Ta2WGe6 (C222), (001) surface, 13.4 Å film / DFT-HSE06 / calculated band gap 0.00 eV
rhombohedral Au5In (R32), In-site Al, 1 out of 4 / TM (remark: doubtful) / DOS within ~0.4 eV of E_F 0.325 states/eV per atom
δ-GaSe, Se-site Bi (site 3 of 4), 1 out of 24 / r²SCAN+D3(BJ) / unit-cell parameter a 3.780 Å / unit cell dimension c 32.01 Å / average distance from the impurity site to the 3 nearest atoms 2.655 Å / volume change per atom 0.812 %
rhombohedral InGaZnO4 (R3m), Ga-site W, 1 out of 4 / DFT-PBEsol (remark: doubtful: the moment doesn't fit the electron count, so bands are partly filled on this k-mesh) / total spin magnetic moment of the cell 1.889 μ_B / largest on-site spin moment 0.850 μ_B